Task: estimate the PBE0-D3(BJ) on r²SCAN+rVV10 geometries result for the reaction Si-N + HCl → Si-Cl + H-N of one molecule with one Si-N bond in silicon-rich hydrogenated amorphous silicon nitride (SiN:H) with 13% H (modelled as Si52N56H16) (at one 1.75 Å bond picked as typical, with the attacked Si bonded to 1 H and 3 N, and the leaving N to 3 Si at angles of 108° and 133° to the bond) (remark: barely checked against measurements; the glass is a bond-switching model; probably about 0.2 eV too low, to judge by coupled cluster on molecules; the highest of 2 saddles).
Answer: transition-state energy (relative to the free gas and the empty glass) 1.76 eV and activation barrier (from the molecule's lowest state beside the bond) 0.77 eV

Q: What does LDA give for layer-ordered La-doped monoclinic HfO2 (P21/c), dopants on 12.5% of the cation sites filling adjacent cation planes in turn normal to the polar phase's a axis, with compensating vacancies on 3.12% of the O sites (no external stress, supercell composition Hf28La4O62) (remark: not checked against measurements)?
A: The computed band gap (counting any defect levels) is 3.35 eV.

Q: What does optB86b-vdW on r²SCAN geometries give for Pd diffusion via vacancies in V2N (divanadium nitride) [P-31m, #162] (occupying the V lattice site, associated with a missing V atom) (remark: not checked against measurements)?
A: The solute-vacancy binding energy (positive if they attract) is 0.46 eV.

Q: What does r2SCAN give for Au diffusion via vacancies in TaN (tantalum nitride) [P-62m, #189] (at a Ta lattice site with a paired Ta vacancy, rich limits bounded by the pure elements or by spontaneously forming vacancies, no competing compounds included) (remark: this method missed its lab check; may not be converged with the cell's size; diffusion in real samples may be far faster)?
A: The activation energy of diffusion with equilibrium vacancies (Ta-rich) is 6.63 eV and the activation energy of diffusion with equilibrium vacancies (N-rich) is 3.93 eV.

Q: What does r²SCAN-D4//ωB97X-D3(BJ) give for the abstraction reaction RhH(CO)4 + NH2 → Rh(CO)4 + NH3 in the gas phase (remark: the same calculation in ωB97M-V missed its lab check on activation energies)?
A: The activation enthalpy at 298 K (from separated reactants, doublet path) is -9.4 kJ/mol.

Task: estimate the harmonic transition-state theory on RPBE//rev-vdW-DF2 result for the reaction HCOOH* → CHOH* + O* on Ir(111) precovered with 1.9 (EtCp) per nm² (1.61 nm² cell) (remark: any barrier to entering the layer is left out).
Answer: log10 of the reaction probability per collision from the gas (300 °C, if the layer doesn't block it) -18.7

Task: estimate the r²SCAN on HSE06 geometries result for interstitial vanadium (V, which isn't a vacancy) in diamond-cubic Ge [Fd-3m] (at the measured lattice, charge +1, spin 2, about Td symmetry, nucleus: Ge with 4 Ge at 2.45 Å, 6.33 Å from the atom with the most spin, mean of 24 alike) (remark: a mean over unlike nuclei or directions).
Answer: net spin on the atom (in its Voronoi cell) 0.004 electrons

Q: What does rev-vdW-DF2 give for Al(CH3CH(CH2)CH3)2(Cp)(a) → Al(CH3CH(CH2)CH3)(Cp)(a) + CH3CH(CH2)CH3(a) on aluminum-terminated Ni2Al3(10-11)?
A: The Al-C distance in the transition state (breaking bond) is 2.71 Å, the magnitude of the transition state's imaginary frequency (rigid slab) is 76 cm-1, the net Bader charge on the adsorbate in the transition state is -1.98 e and the zero-point correction to the forward barrier is 0.01 eV.

Q: What does RPBE on r²SCAN geometries give for Bi diffusion via vacancies in Ti2AlN [P63/mmc, #194] (occupying the Al lattice site, associated with a missing Al atom) (remark: the same calculation in r2SCAN missed its lab check)?
A: The activation energy of diffusion at a fixed vacancy concentration is 0.27 eV.

Q: What does LC-ωPBE-D3(BJ)/SMD//B3LYP-D4 give for SiF3–OSi(OH)3 + H3O⁺(aq) (Si–O acid hydrolysis, SiO2 cluster model) (extra explicit waters: 4, etchant: 1 M, mechanism: associative) (remark: this method missed its lab check; probably too high, as the hydronium must stay beside the bond)?
A: The Gibbs energy of the reactant complex relative to the separated reactants (25 °C) is 24.7 kJ/mol, the Gibbs energy of the first transition state relative to the separated reactants (Si-O forms, 25 °C) is 39.2 kJ/mol, the Gibbs energy of the first intermediate relative to the separated reactants (adduct, 25 °C) is 28.0 kJ/mol, the Gibbs energy of the second intermediate relative to the separated reactants (adduct, 25 °C) is 36.1 kJ/mol, the Gibbs energy of the third transition state relative to the separated reactants (H transfer, 25 °C) is 49.0 kJ/mol and the Gibbs energy of the third intermediate relative to the separated reactants (adduct, 25 °C) is 48.6 kJ/mol.

Q: What does r²SCAN+rVV10 give for AlN(10-10) with one F on each top Al and one H on each top N, after 2.2 N per nm² are each replaced by 3 F (0.93 nm² slab cell) (remark: a rebuilt layer, which a real surface needn't reach)?
A: The shift of the vacuum level from the unmodified surface (against the potential deep in the slab) is 0.26 eV.

Task: estimate the rev-vdW-DF2 result for WO2F2(ads) on Si-terminated t-WSi2(112) (O precoverage = 4.8 nm⁻²) (slab cell with a surface area of 1.24 nm²) (remark: this method missed its lab check on clean surfaces; the surface itself rearranges).
Answer: adsorption energy (negative if bound) -3.27 eV and change in adsorption energy from the clean surface (positive if weaker) -0.27 eV